First-principles data

MFM capacitor at V = 0 (film: Pca21 Hf0.5Zr0.5O2 (001), both electrodes: W (110)), 8-cation-plane ordered-alloy film, bcc W electrodes strained to the film's in-plane lattice, abrupt monodomain model, P referenced to cubic fluorite, top electrode's interfacial plane replaced by Ta, polarization directed toward the top interface / LDA on r²SCAN+rVV10 geometries (remark: not checked against measurements) / shift of the top interface's electron barrier from the unmodified interface's -0.54 eV